Computed values

r2SCAN+rVV10//rev-vdW-DF2 predicts that HCOOH* → CHOH* + O* on EtCp-precovered Ru(0001) (1.3 EtCp/nm²) (1.59 nm² cell) (remark: the same calculation in rev-vdW-DF2 missed its lab check on clean surfaces' barriers; any barrier to entering the layer is left out) has an energy of the transition state relative to the gas-phase reactant of -0.37 eV.
optB88-vdW//rev-vdW-DF2 gives *CH3OH → *CH2OH + *H on Mo(110) predosed with bromine to 6.2 atoms nm⁻² (1.12 nm² cell) (remark: the same calculation in rev-vdW-DF2 missed its lab check on clean surfaces' barriers; any barrier to entering the layer is left out) an energy of the transition state relative to the gas-phase reactant of 0.23 eV.
optB88-vdW//rev-vdW-DF2 predicts that the elementary step HCOOH* → HCOO* + H* on CO-covered Rh(111) with 6.0 preadsorbed CO per nm² (1.01 nm² cell) (remark: the same calculation in rev-vdW-DF2 missed its lab check on clean surfaces' barriers; any barrier to entering the layer is left out) has an energy of the transition state relative to the gas-phase reactant of -0.45 eV.
r2SCAN+rVV10//rev-vdW-DF2 predicts that cleavage of iodine from surface-bound SiHI3, with SiHI2 and I both staying adsorbed, on NbSi2(10-12) terminated by silicon (remark: the same calculation in rev-vdW-DF2 missed its lab check; the barrier may be too low, as DFT didn't follow the whole path) has an energy of the transition state relative to the gas-phase reactant of -1.65 eV.
r2SCAN+rVV10//rev-vdW-DF2 gives the reaction Al(acac)Cl2* → AlCl2* + acac* on Al-terminated θ-CuAl2(001) (acac: acetylacetonate) (remark: the same calculation in rev-vdW-DF2 missed its lab check; DFT didn't follow the whole path) an energy of the transition state relative to the gas-phase reactant of -1.05 eV.
optB88-vdW//rev-vdW-DF2 gives *CH3CH(CH3)OH → *CH3CH(CH3)O + *H on Ir(111) predosed with fluorine to 11.6 atoms nm⁻² (1.03 nm² cell) (remark: the same calculation in rev-vdW-DF2 missed its lab check on clean surfaces' barriers; any barrier to entering the layer is left out) an energy of the transition state relative to the gas-phase reactant of -0.93 eV.
r2SCAN+rVV10//rev-vdW-DF2 predicts that the reaction AlH3(N(CH3)3)* → AlH2(N(CH3)3)* + H* on Al/Ni-terminated NiAl(110) precovered with 22.4 Ni per nm² (0.94 nm² cell) (remark: the same calculation in rev-vdW-DF2 missed its lab check on clean surfaces' barriers; may include the slab's own magnetism) has an energy of the transition state relative to the gas-phase reactant of -3.40 eV and an energy of the transition state less that on the clean surface, both relative to the gas of -1.14 eV.
RPBE//rev-vdW-DF2 predicts that the dissociation of adsorbed HCl into adsorbed Cl and H on the Si-terminated (112) surface of tetragonal MoSi2 at an initial oxygen coverage of 14.5 atoms/nm² (1.24 nm² cell) (remark: the layer has a lower arrangement that the search missed; the surface itself rearranges; the layer rearranges into a higher form than its reference, and a lower one may exist; may include a further rebuilding of the surface) has an energy of the transition state relative to the gas-phase reactant of 0.94 eV and an energy of the transition state less that on the clean surface, both relative to the gas of 0.65 eV.
RPBE//rev-vdW-DF2 gives the surface reaction SiHBr3(ads) → SiHBr2(ads) + Br(ads) on C49-TiSi2(021) with Si termination (lattice parameters a < c < b) (remark: the saddle is mainly another motion than the bond's breaking; further bonds break past the saddle) an energy of the transition state relative to the gas-phase reactant of 0.72 eV.
RPBE//rev-vdW-DF2 gives SiCl4(ads) → SiCl3(ads) + Cl(ads) on CoSi2(110) with mixed Co/Si termination (remark: the saddle is mainly another motion than the bond's breaking) an energy of the transition state relative to the gas-phase reactant of 1.08 eV.